Calculated properties

## Al2AsSb in P-4m2, +1% biaxial strain in the (001) plane
r2SCAN results
E(ε) − E(0): 1.626 meV atom⁻¹
mean in-plane stress σ∥ (positive = tensile): 0.995 GPa

## hexagonal diamond silicon, (10-10) in-plane biaxial strain of -1%
LAK results
E(ε) − E(0): 3.097 meV atom⁻¹
mean in-plane stress σ∥ (positive = tensile): -2.440 GPa

## rhombohedral bismuth selenide in No. 166, (0001) biaxial strain, ε∥ = +1.6%, ε⊥ = 0
PBE+D3(BJ) results
E(ε) − E(0): 4.742 meV atom⁻¹
mean in-plane stress σ∥ (positive = tensile): 1.655 GPa

## In₂PAs in No. 115, uniaxial [001] strain of +1.5%
PBEsol results
E(ε) − E(0): 0.948 meV atom⁻¹
σ (uniaxial, tension positive): 0.758 GPa

## ReMn2Cu3Al6 in C2/m, +4.5% uniaxial strain along [001], other dimensions held
PET-OMat-S (machine-learned potential) results
E(ε) − E(0): 16.70 meV atom⁻¹
σ (uniaxial, tension positive): 8.146 GPa

## Ni₈GeSi₃ in No. 6, uniaxial [001] strain of -3.6%
PET-OMAD-S (machine-learned potential) results
E(ε) − E(0): 11.01 meV atom⁻¹
σ (uniaxial, tension positive): -9.097 GPa

## Sc₂ZnSiO₆ in No. 14, [100], [010] shear strain component = +0.75%
rigid-ion Morse (force field) results
E(ε) − E(0): 0.174 meV atom⁻¹
τ_shear: 0.727 GPa

## HfTi2IrSi4 in Pm, +1.2% biaxial strain in the (001) plane
MACE-MPA-0 (machine-learned potential) results
E(ε) − E(0): 2.361 meV atom⁻¹
mean in-plane stress σ∥ (positive = tensile): 2.084 GPa

## Ti₅MoIr₆ in No. 6, (010) in-plane biaxial strain of -0.75%
PET-OMAD-S (machine-learned potential) results
E(ε) − E(0): 1.788 meV atom⁻¹
mean in-plane stress σ∥ (positive = tensile): -2.669 GPa

## C, sheet, +2.25% uniaxial strain in its plane, at right angles to a shortest lattice vector, other dimensions held
PBEsol results
E(ε) − E(0): 13.63 meV atom⁻¹
uniaxial stress as force per unit width (positive for tension): 7.600 N/m

## 19H-silicon carbide, (10-10) in-plane biaxial strain of +0.5%
PBE results
E(ε) − E(0): 0.611 meV atom⁻¹
mean in-plane stress σ∥ (positive = tensile): 2.631 GPa

## VNbO₄ in No. 65, (100) in-plane biaxial strain of -2%
MACE-MPA-0 (machine-learned potential) results
E(ε) − E(0): 12.13 meV atom⁻¹
mean in-plane stress σ∥ (positive = tensile): -8.769 GPa

## Zr3NbC4 in R-3m, -2% biaxial strain in the (0001) plane
SevenNet-0 (machine-learned potential) results
E(ε) − E(0): 13.93 meV atom⁻¹
mean in-plane stress σ∥ (positive = tensile): -8.918 GPa

## L11 PtCu in R-3m, +2% biaxial strain in the (0001) plane
PET-MAD-S 1.6 (machine-learned potential) results
E(ε) − E(0): 10.96 meV atom⁻¹
mean in-plane stress σ∥ (positive = tensile): 6.166 GPa

## calcium sulfate (CaSO₄) in No. 216, uniaxial [001] strain of +0.5%
MACE-MPA-0+D3(BJ) (machine-learned potential) results
E(ε) − E(0): 0.014 meV atom⁻¹
σ (uniaxial, tension positive): 0.035 GPa

## Sr₂HfTiO₆ in No. 87, (110) in-plane biaxial strain of +3%
PBEsol results
E(ε) − E(0): 25.07 meV atom⁻¹
mean in-plane stress σ∥ (positive = tensile): 10.22 GPa

## WMoO₆ in No. 38, (001) biaxial strain, ε∥ = +2%, ε⊥ = 0
revPBE results
E(ε) − E(0): 11.28 meV atom⁻¹
mean in-plane stress σ∥ (positive = tensile): 5.784 GPa

## B₅AlN₆ in No. 146, uniaxial [0001] strain of -1%
GFN1-xTB (tight binding) results
E(ε) − E(0): 1.401 meV atom⁻¹
σ (uniaxial, tension positive): -6.697 GPa

## 15R-zinc sulfide, (0001) in-plane biaxial strain of -3%
Stillinger-Weber (force field) results
E(ε) − E(0): 17.40 meV atom⁻¹
mean in-plane stress σ∥ (positive = tensile): -5.816 GPa

## PdNiGeSi in No. 6, +2.4% [100] uniaxial strain, lateral dimensions fixed
PBEsol results
remark: doubtful: the k-mesh, or the interpolation on it, may be too coarse
E(ε) − E(0): 5.314 meV atom⁻¹
σ (uniaxial, tension positive): 4.690 GPa

## LaBrCl₂ in No. 6, +3% [100] uniaxial strain, lateral dimensions fixed
SevenNet-0 (machine-learned potential) results
E(ε) − E(0): 2.922 meV atom⁻¹
σ (uniaxial, tension positive): 1.039 GPa

## Ba₂TiSnO₆ in No. 123, uniaxial [001] strain of -1.2%
SevenNet-0 (machine-learned potential) results
E(ε) − E(0): 1.387 meV atom⁻¹
σ (uniaxial, tension positive): -2.697 GPa

## Hf₂ZrTaSe₈, 2D slab, uniaxial ΔL/L0 = -0.5% along the in-plane direction orthogonal to a shortest lattice vector
PET-OMat-S (machine-learned potential) results
E(ε) − E(0): 0.188 meV atom⁻¹
uniaxial stress as force per unit width (positive for tension): -0.316 N/m

## C₂Si in No. 156, (0001) in-plane biaxial strain of -2.4%
non-SCC DFTB (tight binding) results
E(ε) − E(0): 21.87 meV atom⁻¹
mean in-plane stress σ∥ (positive = tensile): -16.58 GPa